We ran r2SCAN+U on rhombohedral UTl$_{2}$KI$_{6}$ in R3 and found that its magnetisation μ$_{0M}$ is 0.071 T. We ran r2SCAN+U on trigonal RhCrAsO$_{6}$ in P$\bar{3}$1c and found that its magnetisation μ$_{0M}$ is 0.27 T and its DOS spin polarization at E$_{F}$ is 100 %. When monoclinic V$_{2}$NpKO$_{8}$ in C2/m is calculated with r2SCAN, the magnetisation μ$_{0M}$ is 0.11 T. We ran r2SCAN+rVV10 on monoclinic Cr$_{2}$TlSe$_{4}$ in P2/m and found that its magnetisation μ$_{0M}$ is 0.35 T and its DOS spin polarization at E$_{F}$ is 42 %. We ran r2SCAN+U on monoclinic IrCoSr$_{3}$O$_{6}$ in C2/c and found that its magnetisation μ$_{0M}$ is 0.31 T. We ran r2SCAN on orthorhombic Al$_{6}$Fe$_{5}$Cr in Cmmm and found that its magnetisation μ$_{0M}$ is 0.00 T and its DOS spin polarization at E$_{F}$ is 17 %. When tetragonal In$_{2}$Ba$_{4}$N in I4$_{1}$/amd is calculated with r2SCAN, the magnetisation μ$_{0M}$ is 0.037 T and the DOS spin polarization at E$_{F}$ is -66 %. We ran r2SCAN on tetragonal AlFe$_{2}$ in I4/mmm and found that its magnetisation μ$_{0M}$ is 1.54 T and its DOS spin polarization at E$_{F}$ is -20 %. When cubic CrEu$_{2}$H$_{6}$ in Fm$\bar{3}$m is calculated with r2SCAN, the magnetisation μ$_{0M}$ is 1.38 T and the DOS spin polarization at E$_{F}$ is 100 %. We ran r2SCAN+U on tetragonal MnSr$_{2}$O$_{3}$Cl in P4/nmm and found that its magnetisation μ$_{0M}$ is 0.42 T and its DOS spin polarization at E$_{F}$ is 100 %. We ran r2SCAN+rVV10 on Eu2AsBr in R-3m, no. 166 and found that its magnetisation μ$_{0M}$ is 1.38 T and its DOS spin polarization at E$_{F}$ is 99 %. We ran r2SCAN on orthorhombic Mn$_{3}$Y$_{2}$Ge$_{4}$ in Cmce and found that its magnetisation μ$_{0M}$ is 0.24 T and its DOS spin polarization at E$_{F}$ is 0.0 %. When orthorhombic CrAg$_{5}$Br$_{8}$ in Cmmm is calculated with r2SCAN+U+rVV10, the magnetisation μ$_{0M}$ is 0.096 T. We ran r2SCAN on orthorhombic PtRuNiU in Pmmm and found that its magnetisation μ$_{0M}$ is 0.063 T and its DOS spin polarization at E$_{F}$ is 73 %. When monoclinic TlGeVTe$_{3}$ in P2$_{1}$/m is calculated with r2SCAN+rVV10, the magnetisation μ$_{0M}$ is 0.13 T and the DOS spin polarization at E$_{F}$ is 77 %. When tetragonal EuBa$_{2}$O$_{4}$ in I4/mmm is calculated with r2SCAN, the magnetisation μ$_{0M}$ is 0.45 T and the DOS spin polarization at E$_{F}$ is 100 %. We ran r2SCAN on Y5Pd2Ga in I4/mcm and found that its magnetisation μ$_{0M}$ is 0.039 T and its DOS spin polarization at E$_{F}$ is -1 %. When Y5Fe2Cu in I4/mcm is calculated with r2SCAN, the magnetisation μ$_{0M}$ is 0.11 T and the DOS spin polarization at E$_{F}$ is -9 %. We ran r2SCAN on tetragonal MnZnCu$_{2}$S$_{4}$ in I$\bar{4}$2m and found that its magnetisation μ$_{0M}$ is 0.24 T and its DOS spin polarization at E$_{F}$ is 100 %. We ran r2SCAN on orthorhombic BiIn$_{3}$Zr$_{12}$ in Pmmm and found that its magnetisation μ$_{0M}$ is 0.078 T and its DOS spin polarization at E$_{F}$ is 25 %. We ran r2SCAN+U+rVV10 on triclinic NiRe$_{2}$O$_{8}$·4H$_{2}$O in P$\bar{1}$ and found that its magnetisation μ$_{0M}$ is 0.094 T. When Hf3Fe2Ni in P4/mmm is calculated with r2SCAN, the magnetisation μ$_{0M}$ is 0.18 T and the DOS spin polarization at E$_{F}$ is 29 %. We ran r2SCAN+rVV10 on monoclinic NpCe$_{2}$Na$_{3}$Te$_{6}$ in C2/m and found that its magnetisation μ$_{0M}$ is 0.18 T. When C16H32N6NiO14 in P-1 is calculated with r2SCAN+rVV10, the magnetisation μ$_{0M}$ is 0.040 T.